[r2SCAN] F5LiV (space group C2/c), NSP calculation: calculated energy band gap = 0.00 eV
[r2SCAN] ordered Mg0.125Hg0.875O (space group P3m1): ΔHf = -0.53 eV atom⁻¹
[PET-OMat-S (machine-learned potential)] Co3O6Te (space group R3) (remark: not the ground state): bulk modulus = 146 GPa
[PBE] NbSi4Ti (space group I4/mmm), at the lattice parameters of ScNbSi4: N(E) within ~0.2 eV of EF = 0.801 states/eV per atom